unsaturated bond on a Ga atom bonded to three N atoms, close to the interface of Si$_{3}$N$_{4}$ on the polar faces of Al$_{0.25}$Ga$_{0.75}$N, 0.6 Å into the Al0.25Ga0.75N from interface 1, the metal face, (0001), of Al0.25Ga0.75N against Si3N4, total charge +1, reaction: Ga-H + H on an anion → bare Ga + H2; r²SCAN (remark: one path at one site in one model; not checked against measurements); initial-state energy relative to an isolated neutral dangling bond, gas-phase H$_{2}$ and a hole at the valence-band maximum of Al$_{0.25}$Ga$_{0.75}$N: -3.08 eV; energy of the transition state measured from the separated neutral dangling bond, H$_{2}$ gas molecule and hole at the top of the Al$_{0.25}$Ga$_{0.75}$N valence band: -1.78 eV; product-state energy referenced to the neutral dangling bond alone, gaseous H$_{2}$ and a hole at the valence band edge of Al$_{0.25}$Ga$_{0.75}$N: -2.16 eV